Within vdW-DF-cx, a sheet of TiMoTe₄ (Pmn2₁) (2 monolayers) (remark: doubtful) is found to have an electron work function of 5.0 eV.

The (010) surface of MoP2 (Cmc21) (11.2 Å film) was studied in DFT-PBE, where its electron work function equals 4.8 eV.

Within PBE+D4, the (11-20) surface of LaCu2 (P6/mmm) (6.4 Å film) is found to have an electron work function of 3.3 eV.

Within PBE+D3(BJ), a sheet of AlVSe₄ (P2/m) (layer count 1) is found to have an electron work function of 5.5 eV.

A (10-10) film of ZrN (about 8 Å thick, with tungsten in place of the outermost zirconium) was studied in DFT-PBEsol, where its electron work function equals 4.1 eV.

Within DFT (LDA), the (001) surface of GaAl2As3 (Immm) (5.6 Å film) is found to have an electron work function of 4.7 eV.

Within DFT-PBE, the (001) surface of NiAl2 (Immm) (8.0 Å film) is found to have an electron work function of 4.1 eV.

a (010)-oriented ZrTiSi₄ surface (Amm2) (t_film = 9.0 Å) was studied in DFT-r2SCAN, where its electron work function equals 4.4 eV.

a (001)-oriented SnGe₃ surface (C2/m) (H-terminated 21.5 Å slab) was studied in PBE+D3(BJ), where its electron work function equals 4.1 eV.

a (100)-oriented TiMoC surface (I-4m2) (t_film = 4.2 Å) was studied in DFT (LDA), where its electron work function equals 4.3 eV.

a (010)-oriented TaWO₄ surface (Cmmm) (t_film = 14.2 Å) was studied in DFT (LDA), where its electron work function equals 5.3 eV.

a (100)-oriented TiNbO₄ surface (I-4m2) (t_film = 7.9 Å) was studied in WC, where its electron work function equals 3.8 eV.

The (0001) surface of D019 Fe3Ga (P63/mmc) (6.2 Å film) was studied in DFT-r2SCAN, where its electron work function equals 4.8 eV.

a (001)-oriented rock salt HfN surface (t_film = 11.3 Å) was studied in DFT-PBEsol, where its electron work function equals 2.4 eV. Experimentally, HfN (Fm-3m) has a work function of 3.7 eV.

Within DFT (LDA), the (10-10) surface of alpha-NiS (P63/mmc) (12.0 Å film) is found to have an electron work function of 5.4 eV.

Within DFT-r2SCAN, the (100) surface of W5Mo2 (Fmmm) (4.8 Å film) is found to have an electron work function of 4.2 eV.